KTiF2Cl2 (P4/mmm) | PET-OMat-S (machine-learned potential) (remark: without LO-TO splitting) | highest Γ-point phonon frequency: 468 cm⁻¹
Cd₂OS (P3m1) | optPBE-vdW | cell volume per atom: 21.5 Å³/atom
WMo2Re (P4/mmm) | RPA@r2SCAN | ΔH_f: 0.06 eV atom⁻¹
La2RhPtGa6 (Amm2) | r2SCAN meta-GGA | K_0: 95 GPa
ZrSn₂S₃Se₃ (P3m1), -0.75% uniaxial strain parallel to [112̄0] | DFT-LDA | energy difference ΔE with respect to the unstrained lattice: 0.484 meV per atom | uniaxial stress (tension positive): -0.866 GPa
PtTeCl₂ (P2₁/m) | rVV10 | theoretical minimum direct band gap: 1.377 eV
PbSnSSe (P2/m), -0.5% uniaxial strain parallel to [100] | HSE06 hybrid DFT | cell volume per atom: 27.1 Å³/atom
MgRh₂B₂ (I4/mmm), keeping the MgCo₂B₂ lattice | r2SCAN meta-GGA | average DOS within approximately ±0.2 eV of the Fermi level: 0.196 states/eV per atom | intraband plasma frequency ω_p (isotropic average): 4.640 eV | basal-plane Drude plasma energy ħω_p: 5.111 eV | ħω_p,c: 3.515 eV | ρλ along the c-axis: 27.41 10⁻¹⁶ Ω m²